First-principles data

crystal	symmetry	case	theory	remark	⁹¹Zr dipolar hyperfine term T (A∥ = a_iso + 2T) [MHz]
monoclinic hafnium dioxide	P2_1/c	complex of zirconium replacing hafnium and strontium replacing hafnium, charge -1, spin 1/2, about C1 symmetry, nucleus: Zr with 7 O at 1.94 to 2.29 Å, part of the defect, 3.84 Å from the atom with the most spin	PBEsol on HSE06 geometries	the isotropic part lacks core polarization	-0.07